First-principles data

Crystal & System & Method & Remark & Quadrupole coupling C_Q of ⁷¹Ga [MHz] \\
\hline
low-density non-crystalline InGaZnO$_4$ (mass density 5.24 g/cm³) & Ga atom (bonded to 4 O; 3.79 Å from the defect) at interstitial H (charge -1; as a hydroxyl; nearest metals Zn at 2.5 Å, In at 2.7 Å, In at 2.7 Å, Zn at 3.1 Å and In at 3.3 Å) & HSE06 on r2SCAN geometries & such values missed their lab check; a learned potential made the glass; it may ionize in a larger cell; metals trap two of the electrons, and in HSE06 such forms are almost never as stable as charge +1; includes a lasting rearrangement of the glass & 20.9 \\